* Mg in place of one Ta atom 2.2 Å below the Ta(110) surface: rev-vdW-DF2 (remark: run without spin, though it may be magnetic) Mg z-coordinate relative to the top atoms of the clean slab (positive towards vacuum) -2.26 Å, off-centre displacement of the magnesium atom 0.02 Å, minimum Mg–Ta interatomic distance 2.87 Å, partial charge on Mg from Bader analysis 1.45 e, max. host atom displacement 0.07 Å
* perovskite SrTiO3:Ba (3 Ba_Sr per 4 f.u.), lowest arrangement found, (001) film at +1% biaxial strain, space group Pmm2, pseudocubic axes a ≤ b: r²SCAN+rVV10 (remark: not checked against measurements; for one orientation of the dopants; the cell is polar, so this may be a frozen ferroelectric's response; omits the quantum motion that keeps real SrTiO3 non-polar; includes local shifts around the defects) ionic polarization P_ion (nominal charges) 23.6 μC/cm2